Within ωB97M-V//ωB97X-D3(BJ), the gas-phase ion-pair formation e⁻ + IrCp(CO)(N2) → IrCp(CO)⁻ + N2⁺ + e⁻ (remark: not checked against measurements) is found to have a thermochemical threshold energy at 0 K of 15.70 eV.
Within ωB97M-V//ωB97X-D3(BJ), the gas-phase dissociative electron attachment e⁻ + Te(OH)(OMe) → Te(OH)⁻ + OCH3 (remark: not checked against measurements) is found to have a thermochemical threshold energy at 0 K of 0.51 eV.
the gas-phase dissociative electron attachment e⁻ + SiCl(OMe) → Si(OMe) + Cl⁻ was studied in CCSD(T)//ωB97X-D3(BJ) (remark: not checked against measurements), where its thermochemical threshold energy at 0 K equals 1.09 eV.
Within CCSD(T)//ωB97X-D3(BJ), the gas-phase dissociative ionization e⁻ + nBuNH2 → NH2CH2CH2 + C2H5⁺ + 2 e⁻ (parent molecule: butylamine) is found to have a thermochemical threshold energy at 0 K of 11.83 eV.
Within CCSD(T)//ωB97X-D3(BJ), Cl⁻ production by DEA to gas-phase MnCl(CO) with Mn(CO) as the neutral fragment (remark: not checked against measurements; spin-contaminated; a ligand is only loosely held, with no true bond) is found to have a thermochemical threshold energy at 0 K of 0.31 eV.
Within PBE0-D3(BJ)//ωB97X-D3(BJ), the gas-phase dissociative ionization e⁻ + GeCl(OEt) → GeCl + OEt⁺ (rearranged) + 2 e⁻ (remark: not checked against measurements) is found to have a thermochemical threshold energy at 0 K of 10.14 eV.
Within B2GP-PLYP-D3(BJ)//ωB97X-D3(BJ), the gas-phase reaction e + POBr → PBr + O⁺ + 2e (remark: not checked against measurements) is found to have a thermochemical threshold energy at 0 K of 20.01 eV.
Within CCSD(T)//ωB97X-D3(BJ), the gas-phase dissociative ionization e⁻ + CF3CH2I → CF3CH2⁺ (rearranged) + I + 2 e⁻ (parent molecule: 1,1,1-trifluoro-2-iodoethane) is found to have a thermochemical threshold energy at 0 K of 11.32 eV.